When MnNiSn [F-43m] is calculated with DFT-LDA, the electronic DOS in a window of about ±0.4 eV centered on the Fermi energy is 0.628 states/eV per atom, the spin polarization around the Fermi energy is 0.58 % and the maximum site-projected spin moment is 3.587 Bohr magnetons.
We ran OFR2 on TiFeIrIn [F-43m] and found that its electronic DOS in a window of about ±0.4 eV centered on the Fermi energy is 0.459 states/eV per atom.
We ran r2SCAN+SOC on C2InSSc4 [P-6m2] and found that its electronic DOS in a window of about ±0.4 eV centered on the Fermi energy is 0.273 states/eV per atom.
We ran r2SCAN+D3(BJ) on a neutral W antisite on the Ta site in O4TaW [Cm] (36-atom cell) and found that its electronic DOS in a window of about ±0.4 eV centered on the Fermi energy is 0.254 states/eV per atom.